First-principles data

According to r²SCAN, an In atom (bonded to 7 O at 2.14 to 2.46 Å) in amorphous InGaZnO4 (cooled at 3 K/ps) (defect-free, quenched sample 7) (remark: such values missed their lab check, which had only other elements; a learned potential made the glass) has a ¹¹⁵In nuclear quadrupole coupling constant (C_Q) of -128 MHz and an asymmetry parameter of the nuclear quadrupole interaction of 0.11.